With HSE06, we obtain for Ni7O8 in Fm-3m a computed least direct gap of 3.00 eV, a density of 6.29 g/cm³ and an energy above competing phases of 15 meV/atom.
With r²SCAN+rVV10, we obtain for VRhS₃ in R3̄, rhombohedral a computed least direct gap of 0.65 eV.